Calculated properties

r2SCAN+rVV10, fully quasi-harmonic gives HgPtCl6 (space group R-3) a fully quasi-harmonic mean linear thermal expansivity at T = 300 K computed with r2SCAN of 18.8 10⁻⁶/K.